Computed values

With DD-PBE0 on HSE06 geometries, we obtain for interstitial H in monoclinic ZrO2 (P21/c) (charge 0, spin 1/2, about C1 symmetry, nucleus: Zr with 7 O at 2.05 to 2.29 Å, 3.32 Å from the atom with the most spin) (remark: not checked against measurements; this charge is never the stable one) a CQ(⁹¹Zr) of -21.4 MHz.